crystal, symmetry, functional, remark, alloy formation enthalpy from the Fm-3m parent compounds SrO and PbO [meV/atom]
Pb3SrO4, Pm-3m, r2SCAN, doubtful: the cell and its end members may not have kept one structure, -30.52